DFT results

According to DFT-r2SCAN, a substitutional Pb impurity at the In site (site 3 of 3) in AlIn6P7 (C2) (1 in 12) has a substitution energy of 1.70 eV.
According to DFT-r2SCAN, Pt4Si (P4/nmm) (remark: doubtful) has a density of states within about 0.2 eV of the Fermi level of 0.527 states/eV per atom.
At the DFT-HSE06 level, a (100)-oriented surface of TaTi8 (I4/mmm) (8.7 Å film) (remark: doubtful: it includes the strain energy of another functional's geometry) shows a surface energy of 1.99 J/m2.
At the DFT-PBEsol level, a (001)-oriented surface of Ni2SeTe2 (P-1) (5.0 Å film) shows a density of states within about 0.2 eV of the Fermi level of 0.924 states/eV per atom.
According to r²SCAN+SOC, Mo3S3I (R-3) has a density of states within about 0.4 eV of the Fermi level of 0.566 states/eV per atom.
At the rev-vdW-DF2 level, neutral H in an interstitial position in In4Se3S (P3m1) (32-atom cell, from the pure elements) shows a formation energy of 1.48 eV.
According to DFT-r2SCAN, a substitutional Ir impurity at the Si site (site 5 of 5) in carborundum (P3m1) (1 in 20) has a lattice constant a of 3.093 Å, a lattice constant c of 12.66 Å, a mean distance from the doped site to its 4 nearest neighbours of 2.009 Å and a change in volume per atom of 1.567 %.
According to MS-PBEl, a freestanding sheet of Pt2HfS2Se4 (C2/m) (1 layer) has an electron affinity of 4.33 eV.